DFT results

cubic trisilicon tetranitride, at 15 GPa; DFT-PBEsol; enthalpy relative to the P63/m phase: -117.2 meV per atom